rhombohedral CsRbSn2O3 (cesium rubidium tin oxide) [#166] / DFT-LDA / volume 23.4 Å³/atom
tetragonal ordered Mg0.8Zn0.2O [#87] / PET-MAD-S 1.6 (machine-learned potential) / volume 9.4 Å³/atom
orthorhombic PtPO2F6 [#65] / HSE06+D3(BJ) / volume 13.4 Å³/atom
Ta2PtAl3 [P3m1] / r2SCAN-L / density of states within about 0.2 eV of the Fermi level 0.718 states/eV per atom
monoclinic CsClF2 [#12] / HSE / calculated smallest direct gap 5.761 eV
monoclinic SrAuO2 (strontium gold oxide) [#12] / DFT-LDA (remark: doubtful: it includes the strain energy of another functional's geometry) / formation energy -1.90 eV/atom
hexagonal Ir2B3 (iridium boride) [#194] / PET-OMAD-S (machine-learned potential) / bulk modulus 291 GPa
3R graphite (C), at 4 GPa / rev-vdW-DF2 / lowest optical phonon at the zone centre (negative if imaginary) 846.0 cm⁻¹